r²SCAN+rVV10//rev-vdW-DF2 run on the reaction SiCl4* → SiCl3* + Cl* on Si-terminated PtSi(011) (axes b < a < c) precovered with 10.1 Pt per nm², 1.58 nm² cell (remark: the same calculation in rev-vdW-DF2 missed its lab check on clean surfaces' barriers; the surface itself rearranges; an adsorbed state may be short-lived) finished: reverse barrier height, Eb,rev, from products at infinite separation on the surface = 2.37 eV
rev-vdW-DF2 run on CH₃CH₂I(a) → CH₂CH₂I(a) + H(a) on the Mo(110) surface with a preadsorbed iodine density of 5.3 atoms/nm², surface cell area 1.12 nm² (remark: this method missed its lab check on clean surfaces' barriers; the layer rearranges into a higher form than its reference, and a lower one may exist; the barrier may be too high, as the path starts above the reactants' lowest state; the saddle is mainly another motion than the bond's breaking; further bonds break past the saddle) finished: reverse barrier height, Eb,rev, from products at infinite separation on the surface = 0.13 eV